Calculated properties

compound	space group	theory	remark	result
hexagonal Y4TeSe3	P63/mmc	r²SCAN	-	rigidity modulus 36 GPa; elastic modulus (E) 93 GPa
Fm-3m Co(110)/Pm-3m SrZrO3(100), coincidence cell 3	-	r2SCAN+rVV10 with HSE06 band edges	this method failed a lab check: a barrier's change between two metals on one substrate	Schottky barrier Φ_n 1.82 eV; Schottky barrier Φ_p 3.03 eV
Pm-3m VTc(110) on Pcca BiGaO3(001)	-	r2SCAN+rVV10	this method failed a lab check: work of separation	ideal work of separation 2.40 J/m²
P63mc CdSe(11-20)/I-42d SiO2(100) junction, coincidence cell 2	-	r2SCAN+rVV10 with HSE06 band edges	-	E_v(CdSe) - E_v(SiO2) 3.35 eV; E_c(CdSe) - E_c(SiO2) -3.02 eV
P-3m1 Ag2F(10-10)/Pm-3m NbO(100) junction	-	r2SCAN+rVV10	-	ideal work of separation 3.02 J/m²; closest atomic contact across the interface 1.99 Å; interfacial contact potential 1.56 eV
P63/mmc Nd(0001)/I4/mmm CaO2(001) junction	-	r2SCAN+rVV10	this method failed a lab check: work of separation	ideal work of separation 9.40 J/m²
GaSe/HfSe2 van der Waals heterostructure	-	r2SCAN+rVV10	-	E_b 13.0 meV/Å^2; interlayer distance d 3.51 Å; interfacial dipole step ΔV -0.0715 eV
Ba0.5Sr0.5Hf0.5Sn0.5O3–PbZr0.5Hf0.5O3 heterointerface on a (001) LaInO3 substrate	-	a dielectric-dependent hybrid with spin–orbit coupling	-	E_v(Ba0.5Sr0.5Hf0.5Sn0.5O3) - E_v(PbZr0.5Hf0.5O3) -1.28 eV; computed bandgap of Ba0.5Sr0.5Hf0.5Sn0.5O3 6.54 eV; computed bandgap of PbZr0.5Hf0.5O3 3.45 eV
interface between Lu and GaP(001)	-	r²SCAN	-	interface energy E_int -3.12 J/m²
Fm-3m Xe(100)/Fm-3m SnTe(100) junction	-	r2SCAN+rVV10	-	ideal work of separation 0.163 J/m²; closest atomic contact across the interface 4.37 Å; interface dipole barrier -0.133 eV
P-3m1 Rb2PtC2(10-10)/Fm-3m KF(100) junction	-	r2SCAN+rVV10 with HSE06 band edges	-	E_v(Rb2PtC2) - E_v(KF) 5.37 eV; E_c(Rb2PtC2) - E_c(KF) -1.54 eV
P42/mnm MgF2(101) on Fm-3m BaS(100), fit 2	-	r2SCAN+rVV10 with HSE06 band edges	-	E_v(MgF2) - E_v(BaS) -4.71 eV; E_c(MgF2) - E_c(BaS) 1.86 eV